monoclinic CoNi₂Cu₃Sn₂ in Pm, uniaxial strain ε = -1.5% along [100] | r2SCAN | density of states N(E) averaged over approximately EF ± 0.2 eV: 0.576 states/eV per atom | strain energy: 1.293 meV atom⁻¹ | longitudinal stress in uniaxial tension (+) or compression (−): -1.981 GPa
rhombohedral HgPSe₂ in R-3m | PW91 | density of states N(E) averaged over approximately EF ± 0.2 eV: 0.500 states/eV per atom | average band velocity magnitude at EF: 6.685 10⁵ m/s
tetragonal Zn₂AsH in P4/mmm | PBEsol | density of states N(E) averaged over approximately EF ± 0.2 eV: 0.264 states/eV per atom | average band velocity magnitude at EF: 8.933 10⁵ m/s | G_VRH: 26.90 GPa | Hill-averaged Young's modulus: 72.97 GPa | elastic modulus C11: 112.7 GPa | elastic modulus C12: 83.14 GPa
Zr2SeTe3 in P3m1 | PBE+D3(BJ) (remark: doubtful) | density of states N(E) averaged over approximately EF ± 0.2 eV: 0.316 states/eV per atom
TaMoN2 in R-3m | PBE | density of states N(E) averaged over approximately EF ± 0.2 eV: 0.668 states/eV per atom | average band velocity magnitude at EF: 5.549 10⁵ m/s
hexagonal InBN₂ in P-6m2 | rev-vdW-DF2 | density of states N(E) averaged over approximately EF ± 0.2 eV: 0.125 states/eV per atom
trigonal PdAu₃Sn in P3m1, (0001) plane strained biaxially by -0.75% | PBE | density of states N(E) averaged over approximately EF ± 0.2 eV: 0.438 states/eV per atom | strain energy: 1.024 meV atom⁻¹ | average in-plane stress (σxx + σyy)/2 (tensile > 0): -1.004 GPa
monoclinic AgCuO₂ in C2/m, (001) plane strained biaxially by -3% | PBE (remark: doubtful) | density of states N(E) averaged over approximately EF ± 0.2 eV: 0.284 states/eV per atom | average in-plane stress (σxx + σyy)/2 (tensile > 0): -3.760 GPa
SrCaRu2O6 in I-42m, -2.4% biaxial strain in the (001) plane | PBE | density of states N(E) averaged over approximately EF ± 0.2 eV: 0.428 states/eV per atom | near-EF spin polarization: -38.10 % | highest spin magnetic moment among all atomic sites: 1.012 μ_B | strain energy: 12.90 meV atom⁻¹ | average in-plane stress (σxx + σyy)/2 (tensile > 0): -7.368 GPa
tetragonal Co₂NiMn in I4/mmm | PBE (remark: doubtful) | density of states N(E) averaged over approximately EF ± 0.2 eV: 1.347 states/eV per atom | near-EF spin polarization: -43.25 %
SrTl in Pm-3m | PBEsol | density of states N(E) averaged over approximately EF ± 0.2 eV: 0.580 states/eV per atom | average band velocity magnitude at EF: 7.633 10⁵ m/s | polarization-averaged intraband plasma energy: 5.504 eV | (ρλ)_avg over directions: 13.69 10⁻¹⁶ Ω m²
monoclinic ZnAl in Cm | PBEsol | density of states N(E) averaged over approximately EF ± 0.2 eV: 0.315 states/eV per atom
rhombohedral Al₂AsBi in R3m, in the unit cell of Al₂SbBi | PBEsol (remark: doubtful) | density of states N(E) averaged over approximately EF ± 0.2 eV: 0.039 states/eV per atom
orthorhombic AlCu₃ in Pmm2, in the unit cell of NiCu₃ | vdW-DF | density of states N(E) averaged over approximately EF ± 0.2 eV: 0.287 states/eV per atom
TlGaSeTe in P4mm | optB86b-vdW | density of states N(E) averaged over approximately EF ± 0.2 eV: 0.411 states/eV per atom | average band velocity magnitude at EF: 6.416 10⁵ m/s
orthorhombic Fe₂PtNi in Pmm2, (010) plane strained biaxially by -0.5% | PBEsol | density of states N(E) averaged over approximately EF ± 0.2 eV: 0.881 states/eV per atom | average band velocity magnitude at EF: 2.989 10⁵ m/s | near-EF spin polarization: -47.44 % | highest spin magnetic moment among all atomic sites: 2.649 μ_B | strain energy: 0.947 meV atom⁻¹ | average in-plane stress (σxx + σyy)/2 (tensile > 0): -2.241 GPa
Pd5NiGe3 in Amm2 | revTPSS | density of states N(E) averaged over approximately EF ± 0.2 eV: 0.227 states/eV per atom
PtNi3 in C2/m, +1% uniaxial strain along [001] | PBE | density of states N(E) averaged over approximately EF ± 0.2 eV: 1.577 states/eV per atom | near-EF spin polarization: -72.97 % | highest spin magnetic moment among all atomic sites: 0.740 μ_B | strain energy: 0.912 meV atom⁻¹ | longitudinal stress in uniaxial tension (+) or compression (−): 2.360 GPa
TaNbCo6 in P-6m2 | WC | density of states N(E) averaged over approximately EF ± 0.2 eV: 0.966 states/eV per atom
orthorhombic W₂Ag in Fmmm, uniaxial strain ε = -0.75% along [100] | SCAN | density of states N(E) averaged over approximately EF ± 0.2 eV: 0.676 states/eV per atom | average band velocity magnitude at EF: 5.282 10⁵ m/s
orthorhombic TiTaSiGe in Pmmm, (001) plane strained biaxially by +2% | PBE | density of states N(E) averaged over approximately EF ± 0.2 eV: 0.499 states/eV per atom | strain energy: 7.045 meV atom⁻¹ | average in-plane stress (σxx + σyy)/2 (tensile > 0): 3.429 GPa
tetragonal CuO in P4₂/mmc, (001) plane strained biaxially by +3% | PBE | density of states N(E) averaged over approximately EF ± 0.2 eV: 0.544 states/eV per atom | average band velocity magnitude at EF: 3.060 10⁵ m/s | strain energy: 8.633 meV atom⁻¹
orthorhombic In₂Sb₂Se₃Te₃ in Imm2 | r2SCAN (remark: doubtful) | density of states N(E) averaged over approximately EF ± 0.2 eV: 0.350 states/eV per atom
GeSiCSn in Pmm2, at 12 GPa | LDA | density of states N(E) averaged over approximately EF ± 0.2 eV: 0.237 states/eV per atom | average band velocity magnitude at EF: 8.892 10⁵ m/s